Simulation summary

1. Ti2O2F3 (Cc): r²SCAN+U average volume per atom 11.5 Å³/atom